Calculated properties

[hybrid DFT (HSE06)] triclinic Ga7Ti8RuF48 (space group P-1): formation energy = -3.2 eV per atom
[DFT (r2SCAN)] TiFeCoSi (space group F-43m): formation energy = -0.6 eV per atom